Relaxed structures from a DFT study of a free-standing (111) film of 5 cation layers cut from non-polar orthorhombic (Pbcn) ZrO2; indexed on a 5.0 × 5.6 × 5.2 Å cell, with 2 H2O taken up on each face per 48 Å² cell

They can include metastable forms, forms that only their symmetry keeps from distorting, and reference structures, such as a clean host or a free molecule. Many lattices were held, and may come from another functional. Learned potentials proposed many of the starting structures, and made any amorphous part.

A film (8 H, 44 O and 20 Zr atoms), relaxed in r2SCAN+rVV10:
72
Lattice="7.2216 0 0 -3.5017 6.6749 0 0 0 30.9" pbc="T T F"
H 3.347 3.057 6.993
O 1.219 3.325 7.2
H 1.1 4.286 7.171
H 5.705 1.592 7.475
O 3.985 2.615 7.573
H 2.76 1.389 7.807
O 6.358 1.267 8.117
O 2.027 0.974 8.32
O 0.806 5.704 8.642
Zr 0.678 2.609 8.982
O 4.138 5.271 9.092
Zr -1.07 5.893 9.326
O -0.97 3.765 9.444
Zr 4.252 3.149 9.513
Zr 2.46 6.418 9.511
O 2.254 3.395 10.068
O 4.496 1.253 10.291
O 0.283 1.059 10.464
O -0.868 6.037 11.275
O 2.117 5.881 11.496
O 4.369 3.717 11.655
Zr 4.145 0.684 12.249
O 0.393 3.36 12.223
Zr 2.372 3.984 12.224
Zr 0.511 1.173 12.48
O 2.484 1.82 12.571
Zr -1.248 4.491 12.651
O 5.773 1.523 13.126
O -2.722 5.996 13.328
O 0.243 5.819 13.604
O 2.665 4.096 14.24
O -1.627 3.955 14.59
O 0.634 1.747 14.695
O 3.899 1.443 15.224
Zr 5.905 2.051 15.282
Zr 4.091 5.433 15.291
Zr 2.255 2.581 15.612
Zr 0.441 5.964 15.622
O 2.448 6.571 15.68
O -1.509 6.267 16.209
O 0.752 4.059 16.313
O 3.682 3.918 16.663
O -1.119 2.195 17.3
O 1.848 2.018 17.575
O 0.573 6.49 17.778
Zr 0.374 3.523 18.253
O 3.863 6.192 18.331
Zr 2.115 0.166 18.423
Zr 5.704 0.654 18.653
Zr 3.975 4.027 18.679
O -1.268 4.653 18.682
O 1.979 4.295 19.249
O 4.231 2.131 19.408
O -0.004 1.974 19.627
O 2.346 0.277 20.44
O 5.357 0.084 20.612
O 4.093 4.617 20.835
Zr 3.889 1.592 21.392
Zr 2.095 4.863 21.391
O 0.097 4.245 21.457
Zr 0.199 2.117 21.576
O 2.211 2.741 21.811
Zr -1.551 5.401 21.92
O 5.544 2.308 22.261
O 0.605 0.362 22.585
O 3.496 0.066 22.785
H 3.591 6.623 23.098
O 2.369 5.394 23.331
H 0.644 6.418 23.43
H 5.253 3.726 23.734
O -2.089 4.687 23.704
H 3.011 4.952 23.907
